According to PBEsol at r²SCAN's lattice, the H–vacancy complex (H_i–Va_O) in cubic scandium(III) oxide (space group Ia-3) (charge 0, C1 symmetry) (remark: the H fills the vacancy) has an interatomic distance d_H–Sc from the defect H, averaged over 2 adjacent Sc atoms of 2.148 angstrom.